compound  space group  system  method  remark  result
Ti4Co3Cu  Pmmm  [100]–[010] shear strain: +3%  r2SCAN  doubtful  density of states within about 0.2 eV of the Fermi energy 0.606 states/eV per atom; near-EF spin polarization 43.77 %; highest spin magnetic moment among all atomic sites 1.465 Bohr magnetons; strain energy per atom 3.438 meV/atom; σ_shear 2.712 GPa
Ir2Cu5  C2/m  -  PET-OMAD-S (machine-learned potential)  -  bulk modulus B 204 GPa